Calculated properties

formula  symmetry  system  functional  result  experiment
Pb3O4  Pbam  -  HSE06  calculated widest gap near the Fermi level 1.879 eV; calculated gap between filled and empty levels 1.879 eV  Pb3O4 (P42/mbc): band gap = 2.1 eV (diffuse reflectance spectroscopy)
cubic V2HfO7  Pa-3, #205  Ag at the vanadium position, site fraction 1/8  DD-RSH-CAM  calculated widest gap near the Fermi level 4.710 eV; calculated gap between filled and empty levels 4.710 eV; net spin moment of the cell 2 μB; largest spin moment on one atom 0.829 μB  -
Ni4SrO8  R-3m, #166  Al at the O position (site 2 of 2), site fraction 1/16  HSE06  calculated widest gap near the Fermi level 1.637 eV; calculated gap between filled and empty levels 1.637 eV; net spin moment of the cell 9 μB; largest spin moment on one atom 1.738 μB  -
Pt4SnS10  P-1, #2  -  r2SCAN+rVV10  calculated widest gap near the Fermi level 1.126 eV; calculated gap between filled and empty levels 1.126 eV  -